{"compound": "gas-phase reaction SiCl(CH3)3 + cyclo[OSiH2OSiH2OSiH2] → Si(CH3)3(OSiH2OSiH2OSiH2Cl)", "system": "second reactant: a molecular model of a siloxane ring of three Si; surface modeled: silica", "method": "ωB97M-V//ωB97X-D3(BJ)", "Eckart tunnelling factor κ at 100 °C for the highest TS": 1, "Eckart tunnelling factor κ at 200 °C for the highest TS": 1, "Eckart tunnelling factor κ at 300 °C for the highest TS": 1, "Eckart tunnelling factor κ at 400 °C for the highest TS": 1}